Computed values

ordered CdS₀.₂Se₀.₈ in R3m, (001)-plane biaxial strain: +3%, cell clamped out of plane; PBEsol; directional harmonic mean hole mass ⟨1/mh*⟩⁻¹: 0.142 m0; energy difference ΔE with respect to the unstrained lattice: 16.47 meV/atom; ⟨σ∥⟩ (tension positive): 3.240 GPa
FeNi in Pm3̄m; PBE; crystallographic density Dx: 8.206 g cm⁻³; avg. NN distance rNN: 2.469 Å; lattice parameter a: 2.851 Å; mean distance between the nickel site and the 8 closest atoms: 2.469 Å [measured: FeNi (tetrataenite, P4/mmm): density = 8.28 g/cm³]